[r²SCAN molecular dynamics] pristine Cu(111), recoil ejection of Cu from the surface, 5.187 eV of kinetic energy imparted along the outward normal to the outermost Cu, bound to the surface by 9 Cu–Cu bonds, 0.66 nm² supercell at 0 K, one MD run (remark: may be off, as the trajectory didn't conserve energy well): instantaneous E_k of Cu in the surface-normal direction at 14.41 fs = 4.85 eV, instantaneous E_k of Cu in the surface-normal direction at 26.34 fs = 4.36 eV, instantaneous E_k of Cu in the surface-normal direction at 41.77 fs = 3.57 eV, instantaneous E_k of Cu in the surface-normal direction at 59.2 fs = 2.63 eV, instantaneous E_k of Cu in the surface-normal direction at 76.1 fs = 1.93 eV, instantaneous E_k of Cu in the surface-normal direction at 100.71 fs = 1.21 eV